First-principles data

NbN (#225), uniaxial tension along [111] superimposed on a constant hydrostatic tensile stress of 2 GPa, other stress components relaxed, stress and strain relative to the hydrostatic state; DFT (PBEsol) (remark: in r2SCAN the structure is unstable, or nearly so, even before it's strained); true tensile stress (at 1% tensile strain): 1.92 GPa; true tensile stress (at 2.5% tensile strain): 5.04 GPa; true tensile stress (at 5% tensile strain): 10.7 GPa; true tensile stress (at 7.5% tensile strain): 15.5 GPa; true tensile stress (at 10% tensile strain): 19.5 GPa; true tensile stress (at 11.2% tensile strain): 20.3 GPa